DFT results

harmonic transition-state theory on r2SCAN+rVV10//rev-vdW-DF2 run on SiH4* + Br* → SiH3* + HBr* on Mo/Si-terminated tetragonal MoSi2(110) (remark: the same calculation in rev-vdW-DF2 missed its lab check on barriers) finished: log10 of the forward rate constant in s⁻¹ at 200 °C, per site at unit coverages = -1.7, log10 of the forward rate constant in s⁻¹ at 300 °C, per site at unit coverages = 1.0, log10 of the forward rate constant in s⁻¹ at 400 °C, per site at unit coverages = 2.8, common logarithm of the rate constant of the back reaction in s⁻¹ per site, at 300 °C and unit coverages = 13.0
harmonic transition-state theory on rev-vdW-DF2 run on the reaction (CH3)2NNH2* → N(CH3)2* + NH2* on Mo(110) precovered with 10.7 CO per nm², 1.12 nm² cell (remark: this method missed its lab check on clean surfaces' barriers; may be too fast, as any rise to the separated fragments isn't counted) finished: log10 of the forward rate coefficient in s⁻¹ at 200 °C = 5.1, log10 of the forward rate coefficient in s⁻¹ at 300 °C = 6.6, log10 of the forward rate coefficient in s⁻¹ at 400 °C = 7.7
harmonic transition-state theory on rev-vdW-DF2 run on reaction Al(C2H5)3* → Al(C2H5)2* + C2H5* on Al-terminated γ-TiAl(110) precovered with 8.8 CH3 per nm², in-plane cell area 1.37 nm² (remark: this method missed its lab check on clean surfaces' barriers; the surface itself rearranges; the layer has a lower arrangement that the search missed; the search may have missed a lower arrangement of the layer; may include a further rebuilding of the surface; the layer is metastable; may be too fast, as any rise to the separated fragments isn't counted) finished: log10 of the forward rate coefficient in s⁻¹ at 200 °C = -5.4, log10 of the forward rate coefficient in s⁻¹ at 300 °C = -2.7, log10 of the forward rate coefficient in s⁻¹ at 400 °C = -0.8
harmonic transition-state theory on r2SCAN+rVV10//rev-vdW-DF2 run on reaction Al(N(CH3)2)3* → Al(N(CH3)2)2* + N(CH3)2* on Al-terminated θ-CuAl2(001) precovered with 2.2 hfac per nm², 1.83 nm² cell, hfac: hexafluoroacetylacetonate (remark: the same calculation in rev-vdW-DF2 missed its lab check on clean surfaces' barriers; the surface itself rearranges; the layer rearranges into a higher form than its reference, and a lower one may exist; the layer has a lower arrangement that the search missed; the search may have missed a lower arrangement of the layer; may be too fast, as any rise to the separated fragments isn't counted) finished: log10 of the forward rate coefficient in s⁻¹ at 200 °C = -5.7, log10 of the forward rate coefficient in s⁻¹ at 300 °C = -2.5, log10 of the forward rate coefficient in s⁻¹ at 400 °C = -0.3
harmonic transition-state theory on optB88-vdW//rev-vdW-DF2 run on step in which adsorbed HfNI3 and adsorbed H react to give adsorbed HfNI2 and adsorbed HI on Hf/N-terminated HfN(100) (remark: the same calculation in rev-vdW-DF2 missed its lab check on barriers; freeing the products takes more than this barrier; a much lower path may exist; the path's real top is probably higher; only an estimate, as no saddle converged; a reactant or product has no intact minimum) finished: log10 of the forward rate constant in s⁻¹ at 200 °C, per site at unit coverages = -14.4, log10 of the forward rate constant in s⁻¹ at 300 °C, per site at unit coverages = -9.7, log10 of the forward rate constant in s⁻¹ at 400 °C, per site at unit coverages = -6.4
harmonic transition-state theory on rev-vdW-DF2 run on reaction SiH3N(CH3)2* → N(CH3)2* + SiH3* on Ni/Si-terminated NiSi(111) precovered with 3.5 N(CH3)2 per nm², in-plane cell area 1.16 nm² (remark: this method missed its lab check on clean surfaces' barriers; an adsorbed state may be short-lived; the barrier may be far too high, as the path may not begin at the reactant's lowest pose; the layer rearranges into a higher form than its reference, and a lower one may exist; getting through the layer probably has a higher barrier; may be too fast, as any rise to the separated fragments isn't counted) finished: log10 of the forward rate coefficient in s⁻¹ at 200 °C = 2.1, log10 of the forward rate coefficient in s⁻¹ at 300 °C = 3.4, log10 of the forward rate coefficient in s⁻¹ at 400 °C = 4.4
harmonic transition-state theory on rev-vdW-DF2 run on dissociation of adsorbed SiHCl3 into adsorbed SiHCl2 and adsorbed Cl on the Si-terminated (011) surface of MnP-type RhSi (b < a < c setting) precovered with 10.1 F per nm², in-plane cell area 1.58 nm² (remark: this method missed its lab check on clean surfaces' barriers; the surface itself rearranges; the layer rearranges into a lower form than its reference; the layer has a lower arrangement that the search missed; counts from the reactant's rearranged layer; the top may be too high, as its layer is in a higher form than the reactant's; may include a further rebuilding of the surface) finished: log10 of the forward rate coefficient in s⁻¹ at 200 °C = -7.9, log10 of the forward rate coefficient in s⁻¹ at 300 °C = -4.4, log10 of the forward rate coefficient in s⁻¹ at 400 °C = -2.0
harmonic transition-state theory on rev-vdW-DF2 run on dissociation of adsorbed SiBr3I into adsorbed SiBr3 and I on Si/Ti-terminated C54 TiSi2(131) (a < b < c setting) (remark: this method missed its lab check on barriers; an adsorbate has partly split; it probably has a faster way to split; no saddle, as the path falls straight to the products) finished: log10 of the forward rate coefficient in s⁻¹ at 200 °C = 13.0, log10 of the forward rate coefficient in s⁻¹ at 300 °C = 13.0, log10 of the forward rate coefficient in s⁻¹ at 400 °C = 12.9
harmonic transition-state theory on r2SCAN+rVV10//rev-vdW-DF2 run on the reaction NiCp(NO)* → Ni(cyclo[CCHCHCHCH])(NO)* + H* on Al/Ni-terminated NiAl(110) precovered with 4.3 C2H5 per nm², 0.94 nm² cell (remark: the same calculation in rev-vdW-DF2 missed its lab check on clean surfaces' barriers; the layer rearranges into a higher form than its reference, and a lower one may exist; the barrier may be too high, as the path starts above the reactants' lowest state; may be too fast, as any rise to the separated fragments isn't counted) finished: log10 of the forward rate coefficient in s⁻¹ at 200 °C = -4.7, log10 of the forward rate coefficient in s⁻¹ at 300 °C = -1.6, log10 of the forward rate coefficient in s⁻¹ at 400 °C = 0.6
harmonic transition-state theory on optB88-vdW//rev-vdW-DF2 run on reaction Ru(Me-amd)2(CO)2* + H* → Ru(Me-amd)(CO)2* + HMe-amd* on Ru(0001), HMe-amd: N,N'-dimethylacetamidine, Me-amd: N,N'-dimethylacetamidinate (remark: the same calculation in rev-vdW-DF2 missed its lab check on barriers; the saddle is only one stage's, and another may be higher; the barrier may be far too high, as the path may not begin at the reactant's lowest pose; DFT didn't follow the whole path) finished: log10 of the forward rate constant in s⁻¹ at 200 °C, per site at unit coverages = -4.3, log10 of the forward rate constant in s⁻¹ at 300 °C, per site at unit coverages = -0.8, log10 of the forward rate constant in s⁻¹ at 400 °C, per site at unit coverages = 1.6
harmonic transition-state theory on optB88-vdW//rev-vdW-DF2 run on reaction Ir(EtCp)(cod)* → Ir(cyclo[CCH2CH2CHCHCH2CH2CH])(EtCp)* + H* on Ir(211) precovered with 7.7 O per nm², 1.82 nm² cell, cod: 1,5-cyclooctadiene (remark: the same calculation in rev-vdW-DF2 missed its lab check on clean surfaces' barriers; the barrier may be too high, as the path starts above the reactants' lowest state; may be too fast, as any rise to the separated fragments isn't counted) finished: log10 of the forward rate coefficient in s⁻¹ at 200 °C = -8.7, log10 of the forward rate coefficient in s⁻¹ at 300 °C = -4.8, log10 of the forward rate coefficient in s⁻¹ at 400 °C = -2.1
harmonic transition-state theory on rev-vdW-DF2 run on reaction Al(Me-amd)(C2H5)2* → Al(C2H5)2* + Me-amd* on Al/Cu-terminated η2-CuAl(001) (axes b < c < a), Me-amd: N,N'-dimethylacetamidinate (remark: this method missed its lab check on barriers) finished: log10 of the forward rate coefficient in s⁻¹ at 200 °C = 10.1, log10 of the forward rate coefficient in s⁻¹ at 300 °C = 10.8, log10 of the forward rate coefficient in s⁻¹ at 400 °C = 11.2, common logarithm of the rate constant of the back reaction in s⁻¹ per site, at 300 °C and unit coverages = 7.0, log10 γ at 300 °C, γ = reaction probability per gas-surface collision = 0.0
harmonic transition-state theory on optB88-vdW//rev-vdW-DF2 run on Si2Cl6* → SiCl2SiCl3* + Cl* elementary reaction on Si-terminated CoSi2 ((111) facet) with 2.7 ethylcyclopentadienyl groups per nm² preadsorbed, in-plane cell area 1.49 nm² (remark: the same calculation in rev-vdW-DF2 missed its lab check on clean surfaces' barriers; the barrier may be too high, as the path starts above the reactants' lowest state; the layer rearranges into a higher form than its reference, and a lower one may exist; the barrier may be too low, as DFT didn't follow the whole path; may be too fast, as any rise to the separated fragments isn't counted) finished: log10 of the forward rate coefficient in s⁻¹ at 200 °C = -3.2, log10 of the forward rate coefficient in s⁻¹ at 300 °C = -0.3, log10 of the forward rate coefficient in s⁻¹ at 400 °C = 1.7, log10 of the reactive sticking coefficient at 300 °C, neglecting site blocking by the layer = -12.3
harmonic transition-state theory on RPBE//rev-vdW-DF2 run on elementary step Pt(CH2)(CH3)(CO)2* + * → Pt(CH3)(CO)2* + CH2* on Pt(111) (remark: a bond is so stretched that an adsorbate may be little more than its pieces; a ligand is bound by another atom than usual; the barrier may be far too high, as the path may not begin at the reactant's lowest pose) finished: log10 of the forward rate coefficient in s⁻¹ at 200 °C = 6.0, log10 of the forward rate coefficient in s⁻¹ at 300 °C = 7.4, log10 of the forward rate coefficient in s⁻¹ at 400 °C = 8.3
harmonic transition-state theory on optB88-vdW//rev-vdW-DF2 run on the reaction HI* → H* + I* on Al-terminated Ni2Al3(10-11) (remark: the same calculation in rev-vdW-DF2 missed its lab check on barriers; the saddle is mainly another motion than the bond's breaking) finished: log10 of the forward rate coefficient in s⁻¹ at 200 °C = 12.3, log10 of the forward rate coefficient in s⁻¹ at 300 °C = 12.3, log10 of the forward rate coefficient in s⁻¹ at 400 °C = 12.3, common logarithm of the rate constant of the back reaction in s⁻¹ per site, at 300 °C and unit coverages = -7.1, log10 γ at 300 °C, γ = reaction probability per gas-surface collision = 0.0
harmonic transition-state theory on r2SCAN+rVV10//rev-vdW-DF2 run on breakdown of RuCl(CO)2 already adsorbed on Al/Ru-terminated RuAl(110) into RuCl(CO)* and CO* (remark: the same calculation in rev-vdW-DF2 missed its lab check on barriers; the slab's lower magnetic state isn't used) finished: log10 of the forward rate coefficient in s⁻¹ at 200 °C = 11.3, log10 of the forward rate coefficient in s⁻¹ at 300 °C = 11.5, log10 of the forward rate coefficient in s⁻¹ at 400 °C = 11.7, common logarithm of the rate constant of the back reaction in s⁻¹ per site, at 300 °C and unit coverages = 10.8
harmonic transition-state theory on rev-vdW-DF2 run on the reaction CO2* → CO* + O* on Rh(211) precovered with 9.4 CO per nm², 1.07 nm² cell (remark: this method missed its lab check on clean surfaces' barriers) finished: log10 of the forward rate coefficient in s⁻¹ at 200 °C = -2.4, log10 of the forward rate coefficient in s⁻¹ at 300 °C = -0.1, log10 of the forward rate coefficient in s⁻¹ at 400 °C = 1.5, common logarithm of the rate constant of the back reaction in s⁻¹ per site, at 300 °C and unit coverages = 4.5, log10 of the reactive sticking coefficient at 300 °C, neglecting site blocking by the layer = -12.9
harmonic transition-state theory on optB88-vdW//rev-vdW-DF2 run on reaction SiH3N(CH3)2* → SiH2N(CH3)2* + H* on Si-terminated IrSi(011) (axes b < a < c) precovered with 3.8 N(CH3)2 per nm², in-plane cell area 1.57 nm² (remark: the same calculation in rev-vdW-DF2 missed its lab check on clean surfaces' barriers; the layer rearranges into a higher form than its reference, and a lower one may exist; it may split as it lands; may be too fast, as any rise to the separated fragments isn't counted) finished: log10 of the forward rate coefficient in s⁻¹ at 200 °C = 10.0, log10 of the forward rate coefficient in s⁻¹ at 300 °C = 10.4, log10 of the forward rate coefficient in s⁻¹ at 400 °C = 10.8
harmonic transition-state theory on RPBE//rev-vdW-DF2 run on reaction Ni(CH2CHCH2)(Cp)* → Ni(Cp)* + CH2CHCH2* on Ni-terminated δ-Ni2Si(100) (axes b < a < c) precovered with 5.7 CH3 per nm², in-plane cell area 1.05 nm² (remark: the layer rearranges into a higher form than its reference, and a lower one may exist; may be too fast, as any rise to the separated fragments isn't counted; the reactant is unbound in this method, so this means little) finished: log10 of the forward rate coefficient in s⁻¹ at 200 °C = -9.5, log10 of the forward rate coefficient in s⁻¹ at 300 °C = -5.6, log10 of the forward rate coefficient in s⁻¹ at 400 °C = -2.9
harmonic transition-state theory on r2SCAN+rVV10//rev-vdW-DF2 run on Ta(CH3)2(NH)* → Ta(CH3)2* + NH* on TaN(10-11) (ε phase, N-term.) (remark: the same calculation in rev-vdW-DF2 missed its lab check on barriers; the saddle has no imaginary mode on a rigid slab) finished: log10 of the forward rate coefficient in s⁻¹ at 200 °C = 0.7, log10 of the forward rate coefficient in s⁻¹ at 300 °C = 2.8, log10 of the forward rate coefficient in s⁻¹ at 400 °C = 4.2, common logarithm of the rate constant of the back reaction in s⁻¹ per site, at 300 °C and unit coverages = 7.6
harmonic transition-state theory on r2SCAN+rVV10//rev-vdW-DF2 run on reaction Al(N(CH3)2)3* → Al(N(CH3)2)2* + N(CH3)2* on Al/Sc-terminated Al3Sc(111) precovered with 2.0 Me-amd per nm², 2.03 nm² cell, Me-amd: N,N'-dimethylacetamidinate (remark: the same calculation in rev-vdW-DF2 missed its lab check on clean surfaces' barriers; may be too fast, as any rise to the separated fragments isn't counted) finished: log10 of the forward rate coefficient in s⁻¹ at 200 °C = 5.9, log10 of the forward rate coefficient in s⁻¹ at 300 °C = 7.1, log10 of the forward rate coefficient in s⁻¹ at 400 °C = 8.0, log10 of the reactive sticking coefficient at 300 °C, neglecting site blocking by the layer = 0.0
harmonic transition-state theory on optB88-vdW//rev-vdW-DF2 run on SiH3N(CH3)2* → N(CH3)2* + SiH3* on silicon-terminated tetragonal WSi2(112) with 9.6 preadsorbed CO/nm², in-plane cell area 1.24 nm² (remark: the same calculation in rev-vdW-DF2 missed its lab check on clean surfaces' barriers; the surface itself rearranges; the layer rearranges into a lower form than its reference; an adsorbed state may be short-lived; the layer has a lower arrangement that the search missed; counts from the reactant's rearranged layer; the top may be too high, as its layer is in a higher form than the reactant's; the search may have missed a lower arrangement of the layer; may include a further rebuilding of the surface; the layer is metastable; may be too fast, as any rise to the separated fragments isn't counted) finished: log10 of the forward rate coefficient in s⁻¹ at 200 °C = -1.2, log10 of the forward rate coefficient in s⁻¹ at 300 °C = 0.9, log10 of the forward rate coefficient in s⁻¹ at 400 °C = 2.5
harmonic transition-state theory on r2SCAN+rVV10//rev-vdW-DF2 run on reaction Sc(MeCp)* + H* → Sc* + MeCpH* on Sc/Si-terminated ScSi(010) (axes c < a < b), MeCpH: 1-methylcyclopentadiene (remark: the same calculation in rev-vdW-DF2 missed its lab check on barriers; the saddle is only one stage's, and another may be higher; a lower path, on which other bonds change too, may exist; DFT didn't follow the whole path) finished: log10 of the forward rate constant in s⁻¹ at 200 °C, per site at unit coverages = -17.5, log10 of the forward rate constant in s⁻¹ at 300 °C, per site at unit coverages = -12.2, log10 of the forward rate constant in s⁻¹ at 400 °C, per site at unit coverages = -8.5, common logarithm of the rate constant of the back reaction in s⁻¹ per site, at 300 °C and unit coverages = 6.6
harmonic transition-state theory on RPBE//rev-vdW-DF2 run on the reaction Si(CH3)2(OCH(CH2N(CH3)2)(CH3))* → dmap* + Si(CH3)2* on Ni(111), dmap: 1-dimethylamino-2-propoxide finished: log10 of the forward rate coefficient in s⁻¹ at 200 °C = 4.6, log10 of the forward rate coefficient in s⁻¹ at 300 °C = 6.1, log10 of the forward rate coefficient in s⁻¹ at 400 °C = 7.2, common logarithm of the rate constant of the back reaction in s⁻¹ per site, at 300 °C and unit coverages = 5.4
harmonic transition-state theory on RPBE//rev-vdW-DF2 run on transformation of [CH3][N]1[Si]2[N]([CH3])[C]12[CH3]* to cyclo[C(CH3)(NCH3)N(CH3)Si]* on a Co(0001) slab (remark: further bonds break past the saddle) finished: log10 of the forward rate coefficient in s⁻¹ at 200 °C = -6.9, log10 of the forward rate coefficient in s⁻¹ at 300 °C = -3.9, log10 of the forward rate coefficient in s⁻¹ at 400 °C = -1.8
harmonic transition-state theory on rev-vdW-DF2 run on reaction NH3* + I* → NH2* + HI* on the W(110) surface (remark: this method missed its lab check on barriers; a lower path, on which other bonds change too, may exist) finished: log10 of the forward rate constant in s⁻¹ at 200 °C, per site at unit coverages = -8.0, log10 of the forward rate constant in s⁻¹ at 300 °C, per site at unit coverages = -4.4, log10 of the forward rate constant in s⁻¹ at 400 °C, per site at unit coverages = -1.8, common logarithm of the rate constant of the back reaction in s⁻¹ per site, at 300 °C and unit coverages = 8.2
harmonic transition-state theory on rev-vdW-DF2 run on reaction Ti(NH3)CpCl* → Ti(NH3)(Cp)* + Cl* on N/Ti-terminated TiN(100) (remark: this method missed its lab check on barriers) finished: log10 of the forward rate coefficient in s⁻¹ at 200 °C = 5.2, log10 of the forward rate coefficient in s⁻¹ at 300 °C = 6.6, log10 of the forward rate coefficient in s⁻¹ at 400 °C = 7.5
harmonic transition-state theory on optB88-vdW//rev-vdW-DF2 run on Mo(CH3NCH2)* dissociation to Mo* + CH3NCH2* over Si-terminated Mo5Si3(110) (remark: the same calculation in rev-vdW-DF2 missed its lab check on barriers) finished: log10 of the forward rate coefficient in s⁻¹ at 200 °C = -3.0, log10 of the forward rate coefficient in s⁻¹ at 300 °C = -0.2, log10 of the forward rate coefficient in s⁻¹ at 400 °C = 1.8, common logarithm of the rate constant of the back reaction in s⁻¹ per site, at 300 °C and unit coverages = 0.3
harmonic transition-state theory on r2SCAN+rVV10//rev-vdW-DF2 run on SiHCl3(a) → SiCl3(a) + H(a) on Si-terminated TaSi2(10-12) predosed to a coverage of 15.7 F atoms/nm², in-plane cell area 1.53 nm² (remark: the same calculation in rev-vdW-DF2 missed its lab check on clean surfaces' barriers; the surface itself rearranges; the layer rearranges into a lower form than its reference; the layer has a lower arrangement that the search missed; counts from the reactant's rearranged layer; the top may be too high, as its layer is in a higher form than the reactant's; the search may have missed a lower arrangement of the layer; may include a further rebuilding of the surface; may be too fast, as any rise to the separated fragments isn't counted) finished: log10 of the forward rate coefficient in s⁻¹ at 200 °C = -11.2, log10 of the forward rate coefficient in s⁻¹ at 300 °C = -7.1, log10 of the forward rate coefficient in s⁻¹ at 400 °C = -4.2
harmonic transition-state theory on rev-vdW-DF2 run on the reaction Mo(N(CH3)2)4(NH3)* → Mo(N(CH3)2)4(NH2)* + H* on Mo/N-terminated β-Mo2N(001) (remark: this method missed its lab check on barriers; the barrier may be far too high, as the path may not begin at the reactant's lowest pose; only an estimate, as no saddle converged) finished: log10 of the forward rate coefficient in s⁻¹ at 200 °C = 10.0, log10 of the forward rate coefficient in s⁻¹ at 300 °C = 10.5, log10 of the forward rate coefficient in s⁻¹ at 400 °C = 10.8, common logarithm of the rate constant of the back reaction in s⁻¹ per site, at 300 °C and unit coverages = -2.4